Relaxed structures from a DFT study of Mg on Sc's site next to a vacancy of O in Sc2O3 (Ia-3)

They can include metastable forms and reference structures, such as a clean host or a free molecule. Learned potentials proposed many of the starting structures, and made any amorphous part.

A periodic cell (MgO95Sc63, charge +1), relaxed in HSE06:
159
Lattice="0 9.8249 9.8249 -9.8249 -9.8249 0 0 -9.8249 9.8249" pbc="T T T"
O -1.507 -1.169 1.042
O -3.845 -3.397 1.164
O -6.088 -5.982 1.518
Sc -2.448 -2.432 2.407
Sc -0.393 0.013 2.417
Sc -7.369 -7.381 2.459
Sc -4.561 -4.912 2.453
O -3.749 -0.932 3.286
O -8.673 -8.756 3.402
O -6.083 -3.847 3.394
O -1.09 -1.486 3.735
O -5.98 -8.313 3.756
O -3.841 -6.417 3.755
O -8.307 -6.08 3.847
O -3.4 -3.706 3.841
O -1.523 1.215 3.828
Sc -9.791 -7.37 4.589
Sc -4.91 -2.48 4.566
Sc -7.36 -9.48 4.915
Sc -2.456 -5.257 4.916
Sc -7.375 -4.56 4.91
Sc -2.449 -0.322 4.906
Sc -4.908 -7.372 5.277
Sc -0.005 -2.445 5.255
O -8.31 -10.99 5.987
O -3.398 -8.659 6.025
O -6.431 -6.071 5.972
O -1.518 -3.735 5.978
O -3.834 -1.501 6.034
O -3.39 1.172 5.987
O -8.754 -8.311 6.092
O -1.075 -6.42 6.078
O -5.974 -3.38 6.061
O -1.069 3.396 6.084
O -8.665 -13.665 6.427
O -3.749 -5.979 6.438
O -8.655 -3.839 6.426
O -1.165 -1.051 6.422
O -6.076 -8.75 6.451
Sc -7.38 -7.365 7.347
Sc -5.261 -4.88 7.333
Sc -7.368 -12.289 7.368
Sc -9.467 -9.833 7.38
Sc -4.54 -9.833 7.414
Sc -2.449 -7.377 7.395
Sc -0.355 -4.91 7.364
Sc -7.375 -2.441 7.368
Sc -2.454 -2.447 7.359
Sc -4.557 0.004 7.369
Sc -2.45 2.455 7.38
Sc -0.351 4.918 7.374
O -1.107 -8.722 8.222
O -8.674 -15.815 8.312
O -6.078 -10.903 8.32
O -8.663 -5.98 8.307
O -3.747 -3.838 8.302
O -6.073 -1.066 8.304
O -1.153 1.067 8.316
O -5.99 -6.389 8.615
O -8.747 -11.335 8.669
O -3.393 -11.025 8.738
O -6.431 -3.734 8.74
O -1.08 -3.388 8.66
O -8.753 -1.514 8.652
O -3.395 -1.166 8.745
O -3.84 1.515 8.662
O -1.069 6.421 8.658
O -6.437 -13.583 8.755
O -8.274 -8.65 8.787
O -3.794 -8.359 8.798
O -1.524 -6.067 8.763
O -1.514 3.742 8.762
Sc -4.894 -12.29 9.465
Sc -0.032 -7.383 9.467
Sc -4.915 -2.454 9.471
Sc 0 2.455 9.48
Mg -2.266 -9.596 9.605
Sc -7.374 -15.107 9.816
Sc -7.346 -10.185 9.812
Sc -7.404 -5.223 9.813
Sc -2.455 -4.559 9.813
Sc -7.367 -0.349 9.825
Sc -2.457 0.352 9.83
Sc -2.456 5.259 9.824
Sc -4.961 -7.253 10.035
Sc -0.011 -2.449 10.173
Sc -4.913 2.454 10.183
Sc -0.011 7.383 10.17
O -8.32 -13.582 10.884
O -6.185 -8.673 10.889
O -3.416 -6.164 10.902
O -8.318 -3.737 10.893
O -1.519 -1.173 10.897
O -6.425 1.163 10.901
O -3.399 3.745 10.9
O -8.785 -16.28 11
O -6.006 -11.376 11.004
O -1.242 -8.322 10.962
O -8.745 -6.434 10.99
O -3.848 -3.433 10.989
O -5.979 -1.522 10.992
O -1.07 1.515 10.996
O -8.65 -10.887 11.34
O -6.097 -5.95 11.305
O -1.171 -3.86 11.337
O -8.663 -1.051 11.339
O -3.745 1.068 11.346
O -1.171 5.986 11.344
Sc -9.449 -14.726 12.269
Sc -7.399 -12.324 12.263
Sc -7.353 -7.339 12.281
Sc -2.3 -7.209 12.331
Sc -9.477 -4.904 12.28
Sc -4.576 -4.915 12.288
Sc -2.459 -2.463 12.289
Sc -7.377 -2.444 12.281
Sc -5.262 -0.003 12.283
Sc -0.353 0.001 12.284
Sc -2.459 2.457 12.285
Sc -5.417 -9.94 12.378
O -8.642 -8.743 13.196
O -1.138 -5.931 13.248
O -6.083 -3.847 13.22
O -3.745 -1.076 13.221
O -1.162 3.848 13.223
O -8.761 -13.226 13.565
O -5.98 -8.323 13.572
O -3.82 -6.458 13.557
O -8.765 -3.392 13.57
O -1.073 -1.52 13.571
O -6.462 -11.015 13.683
O -8.288 -6.079 13.651
O -3.406 -3.76 13.671
O -6.432 -1.168 13.67
O -1.512 1.167 13.678
Sc -4.915 -2.453 14.389
Sc -0.005 2.465 14.379
Sc -7.37 -4.555 14.74
Sc -7.394 -9.448 14.763
Sc -2.47 -5.247 14.783
Sc -2.459 -0.352 14.752
Sc -4.907 -7.372 15.097
Sc -0.007 -2.454 15.092
O -8.305 -10.985 15.793
O -6.428 -6.08 15.802
O -1.515 -3.75 15.806
O -8.746 -8.297 15.889
O -5.985 -3.397 15.905
O -3.848 -1.513 15.902
O -6.076 -8.753 16.253
O -3.75 -5.984 16.254
O -1.163 -1.079 16.253
Sc -9.46 -9.819 17.183
Sc -7.372 -7.365 17.202
Sc -5.275 -4.915 17.198
Sc -2.466 -2.457 17.199
O -3.751 -3.864 18.134
O -5.988 -6.436 18.486
O -8.301 -8.658 18.587

A periodic cell (MgO95Sc63, charge -1), relaxed in HSE06:
159
Lattice="0 9.8249 9.8249 -9.8249 -9.8249 0 0 -9.8249 9.8249" pbc="T T T"
O -1.523 -1.156 1.085
O -3.849 -3.401 1.166
O -6.082 -5.983 1.514
Sc -7.387 -7.375 2.45
Sc -4.563 -4.913 2.457
Sc -2.457 -2.452 2.464
Sc -0.337 0.002 2.478
O -8.646 -8.762 3.4
O -6.081 -3.844 3.395
O -3.75 -1.074 3.397
O -5.98 -8.306 3.746
O -3.844 -6.433 3.748
O -8.301 -6.081 3.834
O -3.404 -3.754 3.847
O -1.089 -1.553 3.76
O -1.494 1.15 3.819
Sc -0.036 2.454 4.532
Sc -4.914 -2.453 4.561
Sc -7.371 -9.467 4.914
Sc -2.458 -5.268 4.917
Sc -7.374 -4.563 4.907
Sc -2.445 -0.338 4.891
Sc -4.912 -7.37 5.269
Sc -0.004 -2.459 5.269
O -8.306 -10.99 5.981
O -3.391 -8.66 5.982
O -6.428 -6.078 5.981
O -1.518 -3.752 5.985
O -3.392 1.167 5.981
O -8.756 -8.306 6.077
O -1.07 -6.432 6.078
O -5.985 -3.396 6.079
O -3.845 -1.516 6.079
O -1.072 3.387 6.087
O -8.658 -13.667 6.429
O -6.075 -8.754 6.43
O -3.747 -5.984 6.432
O -8.661 -3.846 6.431
O -1.164 -1.068 6.43
Sc -7.369 -12.28 7.368
Sc -9.471 -9.82 7.363
Sc -4.555 -9.824 7.373
Sc -7.37 -7.368 7.368
Sc -2.453 -7.372 7.385
Sc -5.267 -4.915 7.375
Sc -0.353 -4.915 7.375
Sc -7.369 -2.455 7.371
Sc -2.457 -2.456 7.369
Sc -4.561 0 7.362
Sc -2.46 2.458 7.365
Sc -0.36 4.909 7.365
O -8.648 -15.8 8.299
O -6.078 -10.892 8.307
O -1.161 -8.749 8.343
O -8.662 -5.983 8.308
O -3.749 -3.843 8.308
O -6.081 -1.069 8.31
O -1.166 1.068 8.312
O -3.849 -8.305 8.649
O -8.754 -11.339 8.659
O -5.983 -6.428 8.662
O -1.066 -3.394 8.657
O -8.76 -1.517 8.663
O -3.846 1.514 8.661
O -1.072 6.43 8.663
O -6.429 -13.57 8.755
O -3.398 -11 8.751
O -8.309 -8.658 8.757
O -1.506 -6.079 8.754
O -6.431 -3.747 8.759
O -3.395 -1.164 8.755
O -1.518 3.748 8.761
Sc -9.819 -17.208 9.48
Sc -4.912 -12.281 9.471
Sc -4.91 -2.455 9.473
Sc -0.001 2.457 9.47
Sc -7.374 -15.087 9.823
Sc -7.365 -10.175 9.828
Sc -7.365 -5.273 9.828
Sc -2.464 -4.577 9.842
Sc -7.383 -0.35 9.834
Sc -2.458 0.355 9.823
Sc -2.457 5.268 9.827
Sc -2.478 -9.472 9.859
Sc -4.878 -7.361 10.196
Sc -0.001 -2.459 10.177
Sc -4.917 2.456 10.178
Sc -0.005 7.377 10.187
O -8.309 -13.568 10.89
O -6.432 -8.66 10.898
O -3.424 -6.055 10.88
O -8.311 -3.753 10.894
O -1.515 -1.159 10.893
O -6.428 1.164 10.892
O -3.397 3.746 10.896
O -8.763 -16.25 10.982
O -5.98 -11.341 10.989
O -8.761 -6.433 10.991
O -3.84 -3.377 10.991
O -5.982 -1.514 10.99
O -1.071 1.52 10.991
O -8.66 -10.892 11.342
O -3.734 -8.764 11.326
O -1.168 -3.833 11.34
O -3.748 1.07 11.343
O -1.167 5.982 11.343
O -6.09 -5.982 11.35
O -8.654 -1.091 11.351
Sc -9.497 -14.753 12.289
Sc -7.371 -12.281 12.281
Sc -5.246 -9.809 12.272
Sc -7.364 -7.372 12.279
Mg -2.479 -7.347 12.303
Sc -9.471 -4.912 12.281
Sc -4.542 -4.938 12.284
Sc -7.363 -2.463 12.281
Sc -2.459 -2.457 12.278
Sc -5.269 0.001 12.283
Sc -0.354 0 12.281
Sc -2.458 2.456 12.281
O -8.663 -8.757 13.222
O -6.076 -3.844 13.224
O -3.747 -1.062 13.221
O -1.168 3.844 13.221
O -1.158 -5.954 13.251
O -8.758 -13.219 13.574
O -5.985 -8.311 13.569
O -3.86 -6.408 13.586
O -8.754 -3.399 13.573
O -1.067 -1.512 13.574
O -6.431 -10.992 13.669
O -8.311 -6.079 13.67
O -3.39 -3.734 13.668
O -6.428 -1.165 13.668
O -1.519 1.167 13.667
Sc -4.91 -2.46 14.38
Sc 0 2.456 14.384
Sc -7.365 -9.473 14.735
Sc -2.456 -5.279 14.712
Sc -7.364 -4.559 14.735
Sc -2.457 -0.354 14.738
Sc -4.896 -7.358 15.073
Sc -0.002 -2.459 15.092
O -8.311 -10.99 15.811
O -6.426 -6.075 15.801
O -1.515 -3.746 15.809
O -8.759 -8.308 15.901
O -5.979 -3.393 15.904
O -3.842 -1.517 15.9
O -6.078 -8.759 16.249
O -3.748 -5.986 16.269
O -1.167 -1.064 16.259
Sc -9.474 -9.82 17.202
Sc -7.365 -7.367 17.187
Sc -5.264 -4.916 17.191
Sc -2.457 -2.458 17.194
O -3.747 -3.846 18.135
O -5.979 -6.429 18.483
O -8.294 -8.657 18.563

A periodic cell (MgO95Sc63, charge +1), relaxed in DD-r2SCAN (23.5% exact exchange):
159
Lattice="0 9.7988 9.7988 -9.7988 -9.7988 0 0 -9.7988 9.7988" pbc="T T T"
O -1.504 -1.166 1.038
O -3.835 -3.389 1.162
O -6.073 -5.967 1.515
Sc -4.551 -4.9 2.447
Sc -2.441 -2.427 2.402
Sc -0.39 0.011 2.411
Sc -7.349 -7.363 2.454
O -3.738 -0.933 3.28
O -8.65 -8.735 3.392
O -6.067 -3.837 3.385
O -5.963 -8.292 3.747
O -3.832 -6.402 3.745
O -1.085 -1.485 3.726
O -8.284 -6.065 3.838
O -3.389 -3.698 3.831
O -1.519 1.21 3.819
Sc -9.766 -7.352 4.579
Sc -4.895 -2.472 4.555
Sc -7.341 -9.458 4.903
Sc -2.449 -5.243 4.904
Sc -7.355 -4.551 4.897
Sc -2.441 -0.321 4.894
Sc -0.005 -2.44 5.24
Sc -4.894 -7.354 5.262
O -8.287 -10.963 5.972
O -3.388 -8.637 6.01
O -6.413 -6.057 5.955
O -1.514 -3.726 5.962
O -5.957 -3.371 6.045
O -3.824 -1.499 6.02
O -3.38 1.168 5.971
O -8.731 -8.29 6.076
O -1.071 -6.406 6.063
O -1.066 3.385 6.069
O -8.642 -13.631 6.412
O -6.059 -8.729 6.436
O -3.738 -5.964 6.423
O -8.631 -3.832 6.411
O -1.162 -1.049 6.407
Sc -7.36 -7.346 7.328
Sc -5.244 -4.868 7.314
Sc -0.352 -4.899 7.346
Sc -7.354 -2.437 7.348
Sc -2.447 -2.442 7.34
Sc -4.547 0.003 7.35
Sc -7.348 -12.258 7.35
Sc -9.444 -9.807 7.361
Sc -4.529 -9.808 7.397
Sc -2.442 -7.359 7.377
Sc -2.444 2.447 7.362
Sc -0.348 4.903 7.355
O -1.107 -8.704 8.204
O -8.651 -15.775 8.291
O -6.062 -10.874 8.299
O -8.639 -5.965 8.284
O -3.736 -3.83 8.281
O -6.057 -1.064 8.282
O -1.151 1.062 8.294
O -8.724 -11.306 8.647
O -5.974 -6.374 8.592
O -1.076 -3.38 8.638
O -8.73 -1.513 8.629
O -3.831 1.51 8.64
O -1.065 6.403 8.635
O -6.42 -13.548 8.735
O -3.382 -10.996 8.718
O -1.521 -6.053 8.741
O -6.414 -3.725 8.718
O -3.385 -1.164 8.724
O -1.51 3.73 8.741
O -8.252 -8.627 8.764
O -3.782 -8.338 8.778
Sc -4.881 -12.258 9.443
Sc -0.034 -7.367 9.445
Sc -4.901 -2.449 9.449
Sc 0 2.447 9.457
Mg -2.26 -9.574 9.581
Sc -7.356 -15.067 9.791
Sc -7.326 -10.156 9.787
Sc -7.384 -5.209 9.786
Sc -2.449 -4.55 9.789
Sc -7.347 -0.348 9.8
Sc -2.451 0.348 9.805
Sc -2.449 5.242 9.799
Sc -4.946 -7.235 10.009
Sc -0.01 -2.444 10.145
Sc -0.011 7.362 10.141
Sc -4.901 2.446 10.154
O -8.297 -13.547 10.855
O -6.174 -8.65 10.859
O -1.241 -8.303 10.932
O -3.405 -6.147 10.874
O -8.295 -3.728 10.864
O -1.515 -1.171 10.868
O -6.409 1.159 10.872
O -3.39 3.733 10.871
O -8.764 -16.24 10.973
O -5.988 -11.346 10.976
O -8.722 -6.418 10.961
O -3.838 -3.424 10.962
O -5.962 -1.519 10.964
O -1.066 1.511 10.968
O -8.625 -10.858 11.311
O -6.08 -5.935 11.275
O -1.168 -3.852 11.309
O -8.64 -1.049 11.31
O -3.734 1.063 11.317
O -1.168 5.968 11.315
Sc -9.427 -14.689 12.238
Sc -7.378 -12.291 12.232
Sc -7.333 -7.322 12.248
Sc -9.453 -4.893 12.248
Sc -7.358 -2.439 12.25
Sc -5.399 -9.912 12.343
Sc -2.297 -7.194 12.298
Sc -4.566 -4.902 12.256
Sc -2.452 -2.458 12.257
Sc -5.246 -0.004 12.252
Sc -0.35 0 12.252
Sc -2.452 2.45 12.254
O -8.618 -8.722 13.162
O -1.136 -5.917 13.214
O -6.068 -3.839 13.185
O -3.735 -1.074 13.188
O -1.159 3.838 13.189
O -8.739 -13.192 13.53
O -5.962 -8.302 13.535
O -3.811 -6.443 13.522
O -8.742 -3.385 13.534
O -1.069 -1.518 13.536
O -6.443 -10.986 13.647
O -8.266 -6.065 13.616
O -3.397 -3.751 13.637
O -6.415 -1.166 13.635
O -1.509 1.163 13.643
Sc -0.005 2.458 14.345
Sc -4.902 -2.448 14.355
Sc -7.374 -9.427 14.724
Sc -2.463 -5.233 14.744
Sc -7.351 -4.547 14.702
Sc -2.452 -0.35 14.713
Sc -4.895 -7.353 15.056
Sc -0.007 -2.449 15.051
O -8.283 -10.959 15.75
O -8.724 -8.277 15.848
O -6.412 -6.066 15.761
O -1.511 -3.741 15.765
O -5.969 -3.389 15.864
O -3.839 -1.51 15.862
O -6.061 -8.732 16.211
O -3.741 -5.969 16.212
O -1.16 -1.077 16.211
Sc -9.438 -9.795 17.138
Sc -7.353 -7.347 17.157
Sc -5.258 -4.903 17.154
Sc -2.459 -2.451 17.155
O -3.74 -3.855 18.086
O -5.971 -6.421 18.437
O -8.28 -8.636 18.539

A periodic cell (MgO95Sc63, charge -1), relaxed in DD-r2SCAN (23.5% exact exchange):
159
Lattice="0 9.7988 9.7988 -9.7988 -9.7988 0 0 -9.7988 9.7988" pbc="T T T"
O -1.521 -1.156 1.08
O -3.839 -3.392 1.164
O -6.066 -5.966 1.511
Sc -7.367 -7.354 2.444
Sc -4.553 -4.9 2.451
Sc -2.45 -2.446 2.457
Sc -0.336 0.005 2.465
O -8.624 -8.739 3.39
O -6.065 -3.835 3.385
O -3.74 -1.071 3.387
O -5.964 -8.283 3.736
O -3.834 -6.416 3.738
O -1.085 -1.547 3.749
O -8.28 -6.065 3.825
O -3.394 -3.744 3.838
O -1.496 1.151 3.803
Sc -0.036 2.447 4.52
Sc -4.9 -2.446 4.551
Sc -7.352 -9.443 4.9
Sc -2.451 -5.252 4.904
Sc -7.354 -4.553 4.895
Sc -2.439 -0.334 4.877
Sc -4.899 -7.351 5.253
Sc -0.004 -2.451 5.252
O -8.284 -10.961 5.964
O -3.382 -8.636 5.966
O -6.412 -6.062 5.965
O -1.514 -3.741 5.968
O -3.382 1.164 5.965
O -8.735 -8.283 6.061
O -1.066 -6.415 6.062
O -5.968 -3.387 6.064
O -3.835 -1.512 6.062
O -1.068 3.378 6.071
O -8.634 -13.631 6.413
O -6.06 -8.732 6.414
O -3.736 -5.966 6.415
O -8.637 -3.836 6.414
O -1.161 -1.063 6.412
Sc -7.35 -12.247 7.349
Sc -9.448 -9.794 7.344
Sc -7.35 -7.348 7.349
Sc -2.449 -2.449 7.349
Sc -4.55 0 7.343
Sc -2.452 2.451 7.346
Sc -0.356 4.896 7.345
Sc -4.544 -9.797 7.354
Sc -2.446 -7.352 7.364
Sc -5.25 -4.902 7.355
Sc -0.349 -4.902 7.356
Sc -7.35 -2.449 7.352
O -8.624 -15.757 8.277
O -6.062 -10.862 8.285
O -1.159 -8.726 8.315
O -8.638 -5.966 8.286
O -3.737 -3.833 8.286
O -6.065 -1.065 8.287
O -1.163 1.065 8.289
O -8.731 -11.309 8.635
O -3.839 -8.282 8.627
O -5.965 -6.411 8.639
O -1.062 -3.385 8.634
O -8.737 -1.514 8.639
O -3.836 1.511 8.638
O -1.067 6.413 8.639
O -6.412 -13.533 8.732
O -3.388 -10.97 8.729
O -8.286 -8.634 8.734
O -1.503 -6.064 8.732
O -6.414 -3.736 8.737
O -3.385 -1.161 8.732
O -1.514 3.737 8.738
Sc -4.899 -12.248 9.449
Sc -0.001 2.45 9.447
Sc -9.795 -17.166 9.46
Sc -4.897 -2.449 9.45
Sc -7.355 -15.045 9.797
Sc -7.344 -10.145 9.802
Sc -2.468 -9.447 9.834
Sc -7.344 -5.256 9.802
Sc -2.456 -4.566 9.816
Sc -7.363 -0.347 9.807
Sc -2.451 0.352 9.797
Sc -2.45 5.252 9.8
Sc -0.001 -2.451 10.148
Sc -4.903 2.45 10.149
Sc -4.864 -7.341 10.169
Sc -0.005 7.357 10.158
O -8.286 -13.531 10.861
O -6.412 -8.635 10.868
O -3.41 -6.04 10.855
O -8.288 -3.743 10.864
O -1.511 -1.156 10.864
O -6.411 1.162 10.862
O -3.387 3.736 10.866
O -8.74 -16.206 10.953
O -5.962 -11.31 10.961
O -8.737 -6.416 10.962
O -3.83 -3.368 10.962
O -5.965 -1.51 10.962
O -1.067 1.517 10.963
O -8.636 -10.861 11.312
O -3.72 -8.736 11.302
O -6.072 -5.964 11.32
O -1.164 -3.822 11.311
O -8.63 -1.087 11.321
O -3.737 1.067 11.313
O -1.164 5.964 11.313
Sc -7.35 -12.248 12.248
Sc -5.228 -9.782 12.24
Sc -7.344 -7.351 12.246
Sc -9.447 -4.899 12.248
Sc -7.344 -2.456 12.248
Sc -2.452 -2.449 12.246
Sc -0.351 0.001 12.248
Sc -2.451 2.45 12.249
Sc -9.474 -14.713 12.256
Mg -2.483 -7.326 12.279
Sc -4.531 -4.923 12.252
Sc -5.253 0.001 12.25
O -8.639 -8.734 13.185
O -1.159 -5.94 13.212
O -6.059 -3.834 13.189
O -3.737 -1.058 13.185
O -1.165 3.835 13.185
O -8.735 -13.183 13.537
O -5.968 -8.289 13.534
O -8.732 -3.39 13.536
O -1.063 -1.508 13.537
O -6.413 -10.962 13.633
O -3.851 -6.392 13.55
O -8.288 -6.063 13.634
O -3.38 -3.723 13.633
O -6.411 -1.162 13.633
O -1.515 1.164 13.632
Sc -4.897 -2.452 14.344
Sc 0 2.45 14.347
Sc -7.345 -9.45 14.696
Sc -2.45 -5.263 14.674
Sc -7.345 -4.548 14.696
Sc -2.45 -0.35 14.699
Sc -4.884 -7.339 15.032
Sc -0.002 -2.453 15.05
O -8.288 -10.961 15.768
O -6.41 -6.059 15.759
O -1.512 -3.736 15.766
O -8.736 -8.285 15.858
O -5.963 -3.383 15.862
O -3.832 -1.512 15.859
O -6.062 -8.736 16.207
O -3.737 -5.969 16.226
O -1.164 -1.061 16.215
Sc -7.346 -7.347 17.142
Sc -5.248 -4.902 17.146
Sc -2.45 -2.451 17.148
Sc -9.451 -9.794 17.155
O -3.737 -3.836 18.086
O -5.963 -6.412 18.434
O -8.272 -8.634 18.514

A periodic cell (MgO95Sc63, charge +1), relaxed in r2SCAN:
159
Lattice="0 9.8338 9.8338 -9.8338 -9.8338 0 0 -9.8338 9.8338" pbc="T T T"
O -1.509 -1.173 1.04
O -3.851 -3.401 1.168
O -6.096 -5.986 1.521
Sc -2.449 -2.436 2.41
Sc -0.392 0.011 2.421
Sc -7.376 -7.389 2.462
Sc -4.565 -4.918 2.456
O -3.747 -0.933 3.29
O -8.678 -8.769 3.404
O -6.09 -3.853 3.396
O -1.086 -1.491 3.737
O -5.982 -8.321 3.759
O -3.848 -6.425 3.757
O -3.401 -3.709 3.848
O -1.523 1.215 3.837
O -8.314 -6.088 3.854
Sc -9.8 -7.379 4.594
Sc -4.913 -2.482 4.57
Sc -7.367 -9.49 4.92
Sc -2.458 -5.263 4.921
Sc -7.381 -4.566 4.914
Sc -2.45 -0.323 4.912
Sc -4.912 -7.38 5.282
Sc -0.004 -2.449 5.26
O -8.316 -11.004 5.991
O -3.401 -8.666 6.03
O -6.437 -6.08 5.975
O -1.52 -3.738 5.982
O -3.84 -1.505 6.043
O -3.392 1.174 5.99
O -8.765 -8.319 6.1
O -1.073 -6.429 6.087
O -5.976 -3.382 6.068
O -1.068 3.397 6.092
O -8.671 -13.682 6.435
O -3.75 -5.983 6.445
O -8.66 -3.847 6.434
O -1.168 -1.051 6.43
O -6.083 -8.762 6.458
Sc -5.264 -4.885 7.34
Sc -7.375 -12.302 7.376
Sc -9.476 -9.843 7.388
Sc -4.545 -9.843 7.422
Sc -7.387 -7.373 7.354
Sc -2.451 -7.385 7.404
Sc -0.355 -4.917 7.372
Sc -2.456 -2.451 7.367
Sc -7.381 -2.445 7.375
Sc -4.561 0.003 7.376
Sc -2.452 2.456 7.388
Sc -0.351 4.921 7.381
O -1.111 -8.736 8.23
O -8.68 -15.829 8.32
O -6.085 -10.911 8.327
O -8.668 -5.984 8.314
O -3.748 -3.846 8.31
O -6.08 -1.065 8.312
O -1.157 1.064 8.323
O -5.992 -6.398 8.622
O -8.757 -11.348 8.676
O -1.078 -3.392 8.667
O -8.763 -1.519 8.658
O -3.847 1.516 8.669
O -1.067 6.427 8.664
O -6.444 -13.595 8.768
O -3.394 -11.037 8.752
O -8.281 -8.656 8.797
O -3.795 -8.37 8.808
O -1.526 -6.077 8.775
O -6.437 -3.736 8.751
O -3.397 -1.17 8.757
O -1.516 3.742 8.774
Sc -4.899 -12.303 9.475
Sc -0.033 -7.393 9.478
Sc -4.919 -2.458 9.481
Sc 0 2.456 9.489
Mg -2.27 -9.605 9.618
Sc -7.381 -15.122 9.826
Sc -7.352 -10.193 9.823
Sc -7.41 -5.229 9.823
Sc -2.458 -4.566 9.825
Sc -7.373 -0.35 9.835
Sc -2.46 0.351 9.84
Sc -2.458 5.262 9.833
Sc -4.964 -7.263 10.046
Sc -0.011 -2.452 10.183
Sc -4.918 2.455 10.192
Sc -0.01 7.388 10.179
O -8.327 -13.594 10.892
O -6.198 -8.68 10.895
O -3.417 -6.169 10.91
O -8.323 -3.74 10.901
O -1.522 -1.177 10.905
O -6.432 1.165 10.909
O -3.401 3.745 10.907
O -8.796 -16.299 11.013
O -6.007 -11.388 11.016
O -1.246 -8.334 10.971
O -8.757 -6.442 11.002
O -3.855 -3.435 11.003
O -5.981 -1.525 11.005
O -1.068 1.517 11.009
O -6.105 -5.954 11.318
O -1.173 -3.867 11.35
O -8.656 -10.895 11.352
O -8.669 -1.05 11.351
O -3.746 1.065 11.358
O -1.173 5.987 11.356
Sc -9.459 -14.741 12.281
Sc -7.404 -12.335 12.274
Sc -7.359 -7.348 12.291
Sc -2.307 -7.22 12.344
Sc -9.485 -4.911 12.292
Sc -4.581 -4.921 12.3
Sc -2.462 -2.467 12.302
Sc -7.384 -2.448 12.294
Sc -5.266 -0.004 12.296
Sc -0.353 0 12.296
Sc -2.461 2.458 12.298
Sc -5.416 -9.948 12.388
O -8.649 -8.755 13.208
O -6.091 -3.854 13.232
O -3.746 -1.075 13.234
O -1.165 3.854 13.235
O -1.142 -5.937 13.259
O -8.772 -13.238 13.576
O -5.983 -8.33 13.583
O -3.828 -6.466 13.57
O -8.775 -3.396 13.581
O -1.071 -1.524 13.583
O -6.466 -11.026 13.696
O -8.295 -6.088 13.666
O -3.408 -3.763 13.688
O -6.438 -1.172 13.686
O -1.515 1.169 13.695
Sc -4.92 -2.457 14.404
Sc -0.005 2.466 14.394
Sc -7.4 -9.458 14.776
Sc -2.473 -5.253 14.798
Sc -7.377 -4.562 14.754
Sc -2.461 -0.353 14.766
Sc -4.913 -7.38 15.111
Sc -0.007 -2.458 15.106
O -8.311 -10.999 15.803
O -6.436 -6.088 15.815
O -1.517 -3.753 15.818
O -8.757 -8.305 15.906
O -5.988 -3.4 15.922
O -3.855 -1.516 15.921
O -6.084 -8.765 16.27
O -3.752 -5.988 16.271
O -1.166 -1.079 16.27
Sc -9.469 -9.829 17.199
Sc -7.378 -7.374 17.219
Sc -5.279 -4.921 17.215
Sc -2.468 -2.46 17.217
O -3.752 -3.871 18.15
O -5.99 -6.444 18.502
O -8.308 -8.665 18.607
